Simulation summary

When ZrNiIr<sub>2</sub> in #123 is calculated with r²SCAN, the absorptive part ε<sub>2</sub> of the interband dielectric function averaged from 800 to 2500 nm is 39.
We ran r²SCAN+rVV10 on Rb3ScSb2Te6 in C2/m and found that its Pugh's ratio B/G is 1.71, its longitudinal speed of sound is 3.35 km s⁻¹, its transverse sound velocity is 1.92 km s⁻¹, its v<sub>m</sub> is 2.13 km s⁻¹, its θ<sub>D</sub> is 193 K and its κ<sub>min</sub> is 0.37 W m⁻¹ K⁻¹.
When Fr<sub>2</sub>NaGa<sub>3</sub>F<sub>12</sub> in #166 is calculated with r²SCAN shifted to the HSE06 gap, the E<sub>onset</sub> (direct absorption, α = 1/μm) is 8.09 eV, the calculated offset of the absorption onset above the band gap is 0.20 eV, the E<sub>onset</sub> (direct absorption, α = 10/μm) is 8.93 eV, the direct absorption coefficient at 589 nm is 0.00 per μm and the ideal solar cell efficiency for a 0.5 μm thick absorber with direct absorption only is 0.0 %.
We ran r²SCAN on CaLaAl<sub>4</sub> in #216 and found that its bulk modulus B is 65 GPa.